[r²SCAN] ZrPtSn (F-43m): net moment = 0.00 μB/atom
[r2SCAN+rVV10] NbAlCl8 (C2/m): net moment = 0.00 μB/atom
[HSEsol] Y7Cu16Sc8GaTe32 (P1): energy of formation = -0.97 eV/atom
[r²SCAN] Pd6HfY(0001) slab (R-3m): work function = 4.07 eV